## pyrite-type RuTe2(110)/antiperovskite K3AuO(110) junction
r2SCAN+rVV10 results
ideal work of separation: 0.76 J m-2
shortest nearest-neighbour distance across the interface: 1.97 Å
interface dipole potential step ΔV: 3.10 eV

## a-ZrO2 covered by crystalline Nb3ZrN4, with 2 O/nm² at the interface
r2SCAN with HSE06 band edges results
remark: a learned potential made the glass; doubtful
p-type Schottky barrier: 3.701 eV